compound & system & theory & result \\
\hline
NbSe2 (niobium selenide) & two-dimensional (2D) nanosheet & DFT-LDA & density of states within about 0.2 eV of the Fermi level 0.891 states/eV per atom \\
VS2 (vanadium sulfide) & two-dimensional (2D) nanosheet, parallel-stacked bilayer with S directly above non-interfacial S & PBE+D3(BJ) & density of states within about 0.2 eV of the Fermi level 0.697 states/eV per atom; binding energy of the two layers 0.598 J/m² \\
ZrTe2 (zirconium telluride) & two-dimensional (2D) nanosheet, parallel bilayer, Te-on-Zr stacking & LDA (VWN) & density of states within about 0.2 eV of the Fermi level 0.329 states/eV per atom \\
TaSe2 & sheet & DFT-LDA & density of states within about 0.2 eV of the Fermi level 0.817 states/eV per atom \\
Ge2P2Te & two-dimensional (2D) nanosheet, double layer, interlayer rotation 180°, P–P eclipsed across the interface & r2SCAN+D3(BJ) & density of states within about 0.2 eV of the Fermi level 0.228 states/eV per atom \\
Bi3N4 (bismuth nitride) & two-dimensional (2D) nanosheet, parallel-stacked bilayer with N directly above non-interfacial N & PBE+D3(BJ) & density of states within about 0.2 eV of the Fermi level 0.507 states/eV per atom; binding energy of the two layers 0.718 J/m² \\
HfSTe & two-dimensional (2D) nanosheet, parallel bilayer, Te-on-Hf stacking & PBE+D3(BJ) & density of states within about 0.2 eV of the Fermi level 0.218 states/eV per atom; binding energy of the two layers 0.380 J/m² \\
Al2GeI2 & two-dimensional (2D) nanosheet, double layer, interlayer rotation 180°, I–I eclipsed across the interface & LDA (VWN) & density of states within about 0.2 eV of the Fermi level 0.219 states/eV per atom \\
NbS2 (niobium sulfide) & two-dimensional (2D) nanosheet & r2SCAN meta-GGA & density of states within about 0.2 eV of the Fermi level 0.852 states/eV per atom \\
NbNI & two-dimensional (2D) nanosheet, parallel-stacked bilayer, I on top of I & rev-vdW-DF2 & density of states within about 0.2 eV of the Fermi level 0.553 states/eV per atom \\
TaS2 (tantalum sulfide) & two-dimensional (2D) nanosheet, bilayer, one layer rotated by 180°, S directly above Ta & r2SCAN+D3(BJ) & density of states within about 0.2 eV of the Fermi level 0.516 states/eV per atom; binding energy of the two layers 0.417 J/m² \\
IrO2 (iridium oxide) & two-dimensional (2D) nanosheet, parallel-stacked bilayer, O on top of O & r2SCAN+D3(BJ) & density of states within about 0.2 eV of the Fermi level 0.813 states/eV per atom; binding energy of the two layers 0.247 J/m² \\